Calculated properties

formula, case, theory, remark, result
a-InGaZnO4 obtained at a quenching rate of 270 K ps⁻¹, "O atom (bonded to 1 In, 1 Ga and 1 Zn; 2.38 Å from the defect) at interstitial H (charge -1; as H on metal; nearest metals Ga at 1.6 Å, Ga at 2.2 Å, In at 2.2 Å, Ga at 2.8 Å and Zn at 3.0 Å)", LAK on r2SCAN geometries, such values missed their lab check; a learned potential made the glass; usually not the lowest form at this charge, quadrupole coupling C_Q of ¹⁷O 5.27 MHz
amorphous SiO2 bearing 1.4 free OH groups per nm², "ligand transfer O* + NbCl5 → O-NbCl4* + Cl*, which hands Cl to a top Si atom (originally bonded to 4 O), 1.45 nm² cell", transition-state theory on rev-vdW-DF2//r2SCAN+rVV10, "not checked against measurements; a higher saddle may lie on the way; a lower path may exist; one patch of a glass that a learned potential made; the site is in a strained three-membered ring; the surface is metastable, as it has a lower form", "log10 of the rate of crossing the barrier in s⁻¹ (from the gas at 1 Torr, per free site, 150 °C) -1.8; log10 of the rate of crossing the barrier in s⁻¹ (from the gas at 1 Torr, per free site, 250 °C) -1.4; log10 of the rate of crossing the barrier in s⁻¹ (from the gas at 1 Torr, per free site, 350 °C) -1.2; log10 of the rate constant of crossing the barrier in s⁻¹ (from the adsorbed state, 150 °C) 2.0; log10 of the rate constant of crossing the barrier in s⁻¹ (from the adsorbed state, 250 °C) 4.0; log10 of the rate constant of crossing the barrier in s⁻¹ (from the adsorbed state, 350 °C) 5.4"
surface reaction AlHBr2_ads → AlBr2_ads + H_ads on single-crystal Mo(110), -, rev-vdW-DF2, this method missed its lab check, activation barrier from the adsorbed reactant 0.10 eV; energy of the transition state relative to the gas-phase reactant -2.82 eV
silicon-I, "sulfur–vacancy pair (V_Si–S_Si), net spin 1 μB at charge +1 and 0 μB at charge 0", DD-r2SCAN, the spin is unsure; a lower electronic state was found; such values missed their lab check, emission width at 0 K (electron capture at charge +1) 0.06 eV; emission width at 0 K (hole capture at charge 0) 0.09 eV